Simulation summary

r2SCAN gives the Cu7Ag2(110) surface [I4/mmm, No. 139] (7.7 Å thick) an average nearest-neighbour interatomic distance of 2.470 Å, a height difference between the highest and lowest nuclei in the film of 6.202 Å and a separation of the closest pair of atoms of 2.396 Å.

LDA gives Cu substituting for Mn in AlB2-type MnB2 [P6/mmm] (1 in 8) (remark: doubtful: it includes the strain energy of another functional's geometry) a substitution energy of 2.8 eV.